At the DFT (PBEsol) level, Cu2ZnSnS2Se2 [Fmm2] shows an enthalpy of formation of -0.42 eV atom⁻¹.
According to MACE-MPA-0 (machine-learned potential), ScCu2O4 [I41/a] has an enthalpy of formation of -1.74 eV atom⁻¹.
At the DFT (PBEsol) level, NbWMoFe [Imm2, No. 44] shows a total magnetic moment per atom of 0.25 Bohr magnetons per atom.
According to PET-OMAD-S (machine-learned potential), HfTiN<sub>2</sub>O [I4mm, No. 107] (+1.6% equibiaxial strain in (110)) has a mean atomic volume of 15.8 Å3/atom.
According to DFT (PBEsol), AuLiCu<sub>2</sub> [P4/mmm, No. 123] has a mean ρ<sub>0</sub> × λ over crystal directions of 9.749 10⁻¹⁶ Ω m², a ρλ perpendicular to the c-axis of 9.967 10⁻¹⁶ Ω m², a bulk resistivity × MFP, c direction of 9.339 10⁻¹⁶ Ω m², a ν<sub>VRH</sub> of 0.329, a v<sub>L</sub> (polycrystal) of 4.096 km/s and a shear sound speed (polycrystalline) of 2.068 km/s.
At the DFT (PBEsol) level, K<sub>4</sub>AuCl<sub>3</sub> [Pm-3m, No. 221] shows a ⟨ε<sub>∞</sub>⟩ of 2.750, an isotropically averaged refractive index n(λ → ∞) of 1.658 and a refractive index difference n<sub>e</sub> − n<sub>o</sub> of 0.000.
According to HSE06 hybrid DFT, cubic trisodium antimonide (+2.25% equibiaxial strain in (001)) has a calculated band gap of 1.04 eV. Experiment gives Na3Sb (hexagonal, P63/mmc) a band gap of 1.1 eV (n-type photocathode).
According to MS-PBEl, Cd<sub>5</sub>AuAg<sub>2</sub> [Immm, No. 71] (remark: doubtful: it includes the strain energy of another functional's geometry) has an alloy formation enthalpy from the Cmmm parent compounds Au<sub>3</sub>Ag and Cd<sub>3</sub>Ag of -62.97 meV per atom.
According to DFT (PBEsol), BeMgSn<sub>2</sub>P<sub>4</sub> [I-42m, No. 121] (keeping the BeMgSn<sub>2</sub>As<sub>4</sub> lattice) (remark: without LO-TO splitting) has a maximum zone-center phonon frequency (no LO-TO splitting) of 454 1/cm.
According to r2SCAN meta-GGA, In<sub>2</sub>Sn [P6<sub>3</sub>/mmc, No. 194] has an enthalpy of formation of 0.07 eV atom⁻¹.
At the HISS level, t-hafnium(IV) oxide (+2.4% biaxial strain parallel to (100), zero out-of-plane strain) shows a calculated E<sub>g</sub> (direct) of 7.165 eV, an elastic strain energy of 16.32 meV per atom and a mean biaxial stress (tension positive) of 9.213 GPa. As measured, unstrained HfO2 (phase not stated) has a smallest direct gap of 5.9 eV.
According to rigid-ion Morse (force field), 9R-barium metasilicate (-3% [1-100] uniaxial strain) has an elastic strain energy of 5.768 meV per atom and a uniaxial stress (tension positive) of -5.054 GPa.
According to r²SCANh+SOC, Ruddlesden-Popper Ba2SnO4 [I4/mmm] has a calculated band gap of 4.27 eV.
According to DFT (PBEsol), AgZr<sub>3</sub> [I4/mmm, No. 139] (remark: doubtful) has an unscreened plasma energy averaged over polarisation directions of 3.857 eV, an ab-plane unscreened plasma frequency of 3.878 eV and a Drude ħω_p (c-axis component) of 3.814 eV.
According to rVV10, ZnSnS<sub>3</sub> [R-3, No. 148] has a lowest q = 0 optical phonon frequency ν<sub>opt</sub> (minus sign if imaginary) of 61.66 1/cm.
According to PET-OMAD-S (machine-learned potential), AlSc2Ga2N5 [R-3m] has an elastic constant C<sub>44</sub> of 111.9 GPa, a ν<sub>VRH</sub> of 0.249, a v<sub>L</sub> (polycrystal) of 8.486 km/s, a shear sound speed (polycrystalline) of 4.906 km/s and an elastic-constant Debye temperature T<sub>D</sub> of 755.3 K.